{"formula": "CH3 adsorbed on Si-terminated NbSi2(10-12) precovered with 13.7 Si per nm²", "case": "1.53 nm² cell", "xc": "rev-vdW-DF2", "remark": "the surface itself rearranges; the layer rearranges into a higher form than its reference, and a lower one may exist; the layer has a lower arrangement that the search missed", "shortest bond from adsorbate C to surface Si [Å]": 1.90, "C-H bond length within the adsorbate [Å]": 1.10}
{"formula": "amorphous In-Ga-O with In:Ga = 3:1", "case": "Ga atom (neighbours O at 1.82, 1.83, 1.88 and 1.94 Å; nearest metal In at 3.03 Å), quenched structure 8, no defects", "xc": "HSE06 ΔSCF on r2SCAN geometries", "remark": "not checked against measurements; a learned potential made the glass", "core-level Ga 2p binding-energy shift (relative to its element's mean in the defect-free film) [eV]": 0.21}
{"formula": "gaseous Hf(OSiH2OSiH2(cyclo[C(CH3)CHCHCHCH]))(MeCp)(CH3)2", "xc": "ωB97X-D3(BJ)", "dipole moment [D]": 1.69}
{"formula": "reaction Ti(CH3)2Cp2* → Ti(cyclo[CCHCHCHCH])(CH3)2(Cp)* + H* on Si-terminated C54-TiSi2(111) precovered with 8.8 Si per nm²", "case": "simulation cell of 1.82 nm² in the surface plane", "xc": "harmonic transition-state theory on r2SCAN+rVV10//rev-vdW-DF2", "remark": "the same calculation in rev-vdW-DF2 missed its lab check on clean surfaces' barriers; the search may have missed a lower arrangement of the layer; may be too fast, as any rise to the separated fragments isn't counted", "log10 of the reaction probability per collision from the gas (300 °C)": -6.0}
{"formula": "vapor-phase conversion of IrH(PF3)3 and N2O to IrH(O)(PF3)3 and N2 via oxygen transfer", "xc": "ωB97M-V//ωB97X-D3(BJ)", "Eckart tunneling factor at the highest transition state (100 °C, singlet path)": 1.7, "Eckart tunneling factor at the highest transition state (200 °C, singlet path)": 1.4, "Eckart tunneling factor at the highest transition state (300 °C, singlet path)": 1.2, "Eckart tunneling factor at the highest transition state (400 °C, singlet path)": 1.2}
{"formula": "monoclinic ZrO2", "sg": "P21/c", "case": "Mg on Zr's site next to a vacancy of O, charge +1, spin 1/2, on the O site with 3 Zr at a mean 2.09 Å, about C1 symmetry, nucleus: Mg with 6 O at 2.06 to 2.19 Å, part of the defect, 2.19 Å from the atom with the most spin", "xc": "hybrid DFT (HSE06)", "remark": "this charge is never the stable one", "quadrupole coupling eQVzz/h of ²⁵Mg [MHz]": -8.55, "field-gradient asymmetry η": 0.62, "net spin on the atom (in its Voronoi cell) [electrons]": -0.003, "net s spin on the atom (in its PAW sphere) [electrons]": -0.001, "net p spin on the atom (in its PAW sphere) [electrons]": -0.001}
{"formula": "an α-In2Se3-type monolayer of In2SeTe2 (Te-In-Se-In-Te from the bottom)", "case": "in a form with both metals fourfold, on the polar form's lattice", "xc": "DFT (r2SCAN)", "remark": "not checked against measurements", "energy relative to the polar form [meV per 5-atom cell]": 99.56}
{"formula": "bare Ge(100), with buckled dimers (p(2×2))", "case": "surface Ge atom (bonded to 3 Ge, and to Ru of the adsorbate; 0.3 Å below the adsorbate-free surface's top heavy atom) beside intact adsorbed RuCp2, coverage 0.78 per nm²", "xc": "HSE06 ΔSCF on r2SCAN+rVV10 geometries", "remark": "its lab check passed, but had no case like this; partly dissociated, with a bond stretched by over 18%; a 3p hole stands in for the 3d one", "core-level Ge 3d5/2 binding energy (from the vacuum level of the adsorbate-free surface, calibrated to one measured line) [eV]": 33.38, "core-level Ge 3d5/2 binding-energy shift (relative to the substrate's own line) [eV]": -0.44}
{"formula": "clean Ir(111)", "case": "O atom (bonded to C and Ti, and to Ir of the surface; one of 3 alike) of intact adsorbed Ti(OMe)4, surface concentration Γ = 0.98 nm⁻²", "xc": "RPBE ΔSCF on r2SCAN+rVV10 geometries", "remark": "not checked against measurements", "core-level O 1s binding-energy shift (relative to O bonded to C and Ti in gaseous Ti(OMe)4, after adding the adsorbate-free surface's work function) [eV]": -0.50}
{"formula": "amorphous In-Zn-O with In:Zn = 2:1", "case": "In atom (bonded to 5 O; 2.73 Å from the defect) at an O vacancy holding one H (charge +1; as H on metal; the missing O was bonded to 3 In and 1 Zn; nearest metals In at 2.1 Å, Zn at 2.4 Å, In at 2.6 Å, In at 2.7 Å and In at 3.0 Å)", "xc": "DFT (r2SCAN)", "remark": "not checked against measurements; a learned potential made the glass; includes a lasting rearrangement of the glass; without the cell's charged background, about 0.2 eV higher per unit of positive charge; with the core hole its sign may differ", "initial-state In 1s binding-energy shift (relative to its element's mean in the defect-free film) [eV]": 0.17, "initial-state In 1s binding-energy shift (relative to the same atom without the defect) [eV]": 0.18}
{"formula": "the reactant complex of the gas-phase ligand exchange InF3 + BBr3 → InBrF2 + BBr2F", "case": "singlet", "xc": "PW6B95-D3(BJ)//ωB97X-D3(BJ)", "remark": "not checked against measurements", "enthalpy at 298 K relative to the separated reactants [kJ/mol]": -45.7}
{"formula": "Mg1 O1", "case": "B_Mg-B_Mg, charge +2, Ci symmetry, local vibrational mode: the highest of 8, shared by the defect's B and B", "xc": "DFT (r2SCAN)", "remark": "its lab check passed, but had no case like this", "isotope shift of the harmonic wavenumber (¹⁰B in place of ¹¹B at both of the defect's B) [cm-1]": 43.3}
{"formula": "a-In-Si-O (In:Si = 5:1) containing an H_i defect", "case": "model 6 (155 atoms/cell), Fermi level at E_C, reservoir ½H2", "xc": "DD-PBE0", "remark": "a learned potential made the glass; the activation energy is too high, to judge by measurements on In-Ga-Zn oxides", "lowest formation energy plus long-range migration barrier (charge +1) [eV]": 0.54}
{"formula": "Si–Si bond cleavage in SiF3-Si(SiH3)(GeH3)2 (SiGe cluster model) by H2O in aqueous solution", "case": "associative mechanism in pure water, 3 extra explicit H2O, alternative to the lowest-energy path found", "xc": "PBE0-D3(BJ)/SMD//B3LYP-D4", "remark": "this method missed its lab check", "Gibbs energy barrier at 25 °C (largest rise from the reactants or any minimum reached first) [kJ/mol]": 75.9}
{"formula": "gas-phase reaction WF6 + CH3CH2OH → W(CH3CH2O)F5 + HF", "xc": "transition-state theory with Eckart tunneling on PBE0-D3(BJ)//ωB97X-D3(BJ)", "remark": "the same calculation in ωB97M-V missed its lab check on rates", "log10 of the rate constant in cm³ molecule⁻¹ s⁻¹ (100 °C, high-pressure limit)": -21.8, "log10 of the rate constant in cm³ molecule⁻¹ s⁻¹ (200 °C, high-pressure limit)": -20.3, "log10 of the rate constant in cm³ molecule⁻¹ s⁻¹ (300 °C, high-pressure limit)": -19.3, "log10 of the rate constant in cm³ molecule⁻¹ s⁻¹ (400 °C, high-pressure limit)": -18.6}
{"formula": "C1 Ta1", "sg": "Fm-3m", "case": "Cd_i", "xc": "PBEsol on r2SCAN geometries", "remark": "not checked against measurements; it pushes an atom of C off its site", "solution energy (against bulk Cd) [eV]": 11.80}
{"formula": "amorphous In-Ga-Zn oxide (In:Ga:Zn = 1:3:2)", "case": "O atom (neighbours Ga at 1.84 Å (which has 4 O), Ga at 1.88 Å (4 O), Ga at 1.98 Å (5 O), In at 2.53 Å (6 O); 2.4 Å from the defect) at an O vacancy (charge +2; the missing O was bonded to 1 In, 2 Ga and 1 Zn; nearest metals In at 2.1 Å, Zn at 2.3 Å, Ga at 2.4 Å, Ga at 2.4 Å and In at 2.8 Å)", "xc": "LAK with a full core hole on r2SCAN geometries", "remark": "such values missed their lab check; a learned potential made the glass", "shift of the onset of the O K-edge absorption (relative to the same atom without the defect) [eV]": 0.41, "shift of the centroid of the O K-edge absorption (relative to the same atom without the defect) [eV]": -0.53}
{"formula": "non-crystalline GeS2", "case": "reaction Ge-S + H2 → Ge-H + H-S of one molecule with one Ge-S bond, for the bond with the lowest-energy transition state found", "xc": "r2SCAN+rVV10", "remark": "barely checked against measurements; a learned potential made the glass; probably about 0.2 eV too low, to judge by coupled cluster on molecules; a higher saddle may lie on the way", "activation barrier (from the molecule's lowest state beside the bond) [eV]": 0.62}
{"formula": "intermediate in the aqueous cleavage of the Si-O bond of Si(OH)3-OH by water (helped by acetic acid)", "case": "3 further explicit waters, etchant at 1 mol/L, associative path; at this point: adduct", "xc": "ωB97M-V/SMD//B3LYP-D4", "Si-O Wiberg bond order (bond to the leaving group)": 0.36, "intrinsic atomic orbital charge on the central Si [e]": 1.88, "intrinsic atomic orbital charge on the leaving O [e]": -0.72}
{"formula": "Al1 Sb1", "case": "Cl_Sb, charge q = 0, off-site relaxation of Cl, quasi-interstitial beside the vacant site", "xc": "DFT (PBEsol)", "remark": "rough, as a distortion around the defect is nearly unstable", "on-site force constant of Cl (softest direction) [eV/Å²]": 0.8, "on-site force constant of Cl (intermediate direction) [eV/Å²]": 2.6, "on-site force constant of Cl (stiffest direction) [eV/Å²]": 4.2}
{"formula": "the first transition state in the aqueous cleavage of the Si-O bond of Si(CH3)2-O in the ring Si(CH3)2O(SiH2O) (a cluster model of a low-k organosilicate) by HF with H3O⁺", "case": "3 further explicit waters, etchant at 1 mol/L, its parts already together, associative path; at this point: Si-F forms and H transfer", "xc": "ωB97M-V/SMD//B3LYP-D4", "Si-O Wiberg bond order (bond to the leaving group)": 0.63, "intrinsic atomic orbital charge on the central Si [e]": 1.67, "intrinsic atomic orbital charge on the leaving O [e]": -0.97, "Si-F Wiberg bond order (forming bond)": 0.17}
{"formula": "corundum-type Ga2O3", "case": "C_O, defect charge -1, spin moment 1 μ_B, scattering by free carriers excluded, direction-averaged", "xc": "HSE06 (partly with r2SCAN force constants) + T-matrix and Boltzmann transport", "remark": "the same calculation in r2SCAN missed its lab check on dopants that give free carriers; the defect's scattering is probably a little low; leaves out scattering by the defect's spin or reorientation; the change in the bonds probably reaches beyond the atoms calculated", "threshold defect concentration (lowering the lattice thermal conductivity at 300 K by 10%) [cm⁻³]": 2.2e+20}
{"formula": "isolated Sn adatom on Pt(111) at an A step (square microfacet)", "xc": "transition-state theory on RPBE with PBEsol's prefactor", "remark": "the same calculation in r2SCAN+rVV10 missed its lab check on barriers", "rate per path of hopping along the step's foot (25 °C) [s⁻¹]": 290000, "rate per path of hopping along the step's foot (100 °C) [s⁻¹]": 7.4e+06, "rate per path of hopping along the step's foot (250 °C) [s⁻¹]": 3e+08, "rate per path of hopping along the step's foot (400 °C) [s⁻¹]": 2.3e+09}
{"formula": "Si dangling bond (backed by three Si) with P in place of the Si near the interface of nitrided SiO2 on Si(001)", "case": "at a depth of 1.4 Å in the Si from interface 1", "xc": "DFT (r2SCAN)", "remark": "one site in one model; shallow levels aren't counted", "stable charge across the gap of Si [e]": 0.00}
{"formula": "α-SiO2 (cristobalite) (101) functionalized with 4.9 OCH3 groups per nm²", "case": "etch step (*O)3Si(OCH3) + HF(g) + NH3(g) → (*O)2SiF(OCH3) + *OH + NH3(g) (HF breaking the Si-O back bond, with NH3 as the proton's relay), periodic slab with a lateral area of 1.63 nm²", "xc": "r2SCAN+rVV10", "remark": "this method missed its lab check on barriers", "activation barrier (from the adsorbed state) [eV]": 0.90, "transition-state energy (relative to the separated reactants) [eV]": -0.28, "reverse barrier (from an intermediate) [eV]": 0.16}
{"formula": "Zn2SnO4 (P4122) with Sb on 6.25% of the Zn sites (1.5×10²¹ cm⁻³)", "case": "periodic array of neutral dopants, site beside 4 O, at the undoped r2SCAN lattice, site symmetry 2, no spin-orbit coupling", "xc": "DFT (r2SCAN)", "remark": "not checked against measurements; the Fermi level is uncertain", "Fermi level above the conduction band edge [eV]": 0.846}
{"formula": "amorphous In-Zn-O with In:Zn = 5:1", "case": "O atom (bonded to 4 In; 2.89 Å from the defect) at interstitial H (charge -1; as H on metal; nearest metals In at 1.7 Å, In at 2.5 Å, In at 3.1 Å, In at 3.3 Å and In at 3.4 Å)", "xc": "DFT (r2SCAN)", "remark": "not checked against measurements; a learned potential made the glass; usually not the lowest form at this charge; includes a lasting rearrangement of the glass; without the cell's charged background, about 0.2 eV higher per unit of positive charge; with the core hole its sign may differ", "initial-state O 1s binding-energy shift (relative to its element's mean in the defect-free film) [eV]": -0.11, "initial-state O 1s binding-energy shift (relative to the same atom without the defect) [eV]": -0.25}
{"formula": "isolated CO2 molecule on an unsupported h-BN monolayer containing a 13-atom pore (three rings around one B) with one H on each of the 9 rim atoms", "xc": "rev-vdW-DF2 on r2SCAN+rVV10 geometries", "remark": "r2SCAN+rVV10 missed its lab check on the few such cases measured; partly strain, at r2SCAN+rVV10's lattice constant; only a gas that has settled in a well meets a barrier", "energy relative to the free gas (at the transition state for passing through) [eV]": -0.148}
{"formula": "amorphous In-Ga oxide (In:Ga = 2:1)", "case": "O atom (bonded to 1 In and 2 Ga; 3.11 Å from the defect) at interstitial H (charge -1; as H on metal; nearest metals Ga at 1.6 Å, In at 2.3 Å, In at 2.9 Å, In at 3.5 Å and In at 3.6 Å)", "xc": "LAK on r2SCAN geometries", "remark": "such values missed their lab check; a learned potential made the glass; usually not the lowest form at this charge; includes a lasting rearrangement of the glass", "quadrupole coupling C_Q of ¹⁷O [MHz]": 4.03}
{"formula": "aqueous [Sc(C2H5O7P2)(H2O)4]", "case": "pentagonal bipyramidal, singlet, ligand bound by 3 phosphoryl O, protonated at alcohol O and phosphoryl O; ligand, in any protonation state: 1-hydroxyethane-1,1-diphosphonate", "xc": "ωB97M-V/SMD//B3LYP-D4 with 12 explicit outer waters", "total intrinsic atomic orbital charge on the outer waters [e]": 0.12}
{"formula": "amorphous In-Zn-O with In:Zn = 1:2", "case": "Zn atom (bonded to 5 O at 1.99 to 2.21 Å), quenched structure 7, no defects", "xc": "HSE06 on r2SCAN geometries", "remark": "such values missed their lab check; a learned potential made the glass", "quadrupole coupling C_Q of ⁶⁷Zn [MHz]": 11.9}
{"formula": "step in which adsorbed cyclo[C(CH3)(SiCl3)CHCHCHCH] gives up Cl to the Si-terminated ZrSi2(021) surface (axes c < a < b), leaving cyclo[C(CH3)(SiCl2)CHCHCHCH]*", "xc": "harmonic transition-state theory on r2SCAN+rVV10//rev-vdW-DF2", "remark": "the same calculation in rev-vdW-DF2 missed its lab check on barriers", "log10 of the forward rate constant in s⁻¹ (200 °C)": -1.6, "log10 of the forward rate constant in s⁻¹ (300 °C)": 0.9, "log10 of the forward rate constant in s⁻¹ (400 °C)": 2.7, "log10 of the backward rate constant in s⁻¹ (300 °C, per site at unit coverages)": -9.9, "log10 of the reaction probability per collision from the gas (300 °C)": -7.2}